Calculated properties

AuAg2Sn (space group P3m1); PBEsol; density of states within about 0.2 eV of the Fermi level: 0.305 states/eV per atom; mean Fermi velocity: 11.00 10⁵ m/s; elastic constant C11: 122.4 GPa; elastic constant C12: 91.66 GPa; elastic constant C13: 78.75 GPa; elastic constant C33: 142.8 GPa
Nb4Co5Ir3 (space group P2/m); PBEsol (remark: doubtful: the cell and its end members may not have kept one structure); energy of mixing from NbCo2 and NbIr2 in the Fd-3m structure: -68.34 meV/atom
Ba2SnPbO6 (space group R3, #146); PBEsol; mean electronic relative permittivity: 4.559; long-wavelength refractive index (mean over directions): 2.135; birefringence (extraordinary less ordinary index): -0.146
Mg3SSe2 (space group Immm, #71); r2SCAN; volume: 19.5 Å³/atom
V2Sn (space group I4/mmm, #139); HSE06; density of states within about 0.2 eV of the Fermi level: 0.452 states/eV per atom; mean Fermi velocity: 4.490 10⁵ m/s
ZrSiNbN3 (space group P3m1); PBEsol; bulk modulus: 279 GPa
Mg3ZnSTe3 (space group Pmm2, #25); SCAN; hole mass (harmonic mean over directions): 0.496 m_e
RuRhGa2 (space group P4/mmm, #123); vdW-DF3-opt1; formation energy: -0.51 eV/atom
CaLaPdAu (space group Amm2, #38), in the CaLaPdCu lattice; HSEsol; density of states within about 0.2 eV of the Fermi level: 0.509 states/eV per atom; mean Fermi velocity: 4.929 10⁵ m/s
Cd3HgMn2Te6 (space group P3m1, #156), in the Cd3HgZn2Te6 lattice; HSE06 (remark: without LO-TO splitting); highest zone-center phonon frequency: 208 cm-1
L10 VIr (space group P4/mmm, #123), +1% (100) biaxial strain, out-of-plane dimension fixed; HSE06; density of states within about 0.2 eV of the Fermi level: 0.776 states/eV per atom; mean Fermi velocity: 5.814 10⁵ m/s; energy relative to the unstrained cell: 6.066 meV/atom; mean in-plane stress, positive in tension: 6.974 GPa
ellisite (Tl3AsS3), in the Tl3SbS3 lattice; PBE0; calculated band gap: 2.44 eV
NbNi2Cu (space group P4/mmm, #123); WC; density of states within about 0.2 eV of the Fermi level: 1.073 states/eV per atom; mean Fermi velocity: 2.670 10⁵ m/s
LaHf2Cd3In6 (space group C2/m), on the lattice of LaHf2Zn3In6; r2SCAN; calculated band gap: 0.00 eV
AlIn3N2PAs (space group P1); M08-SO; calculated smallest direct gap: 2.922 eV
SnLa2TiO6 (space group P2_1/c, #14); HSE06; calculated band gap: 2.00 eV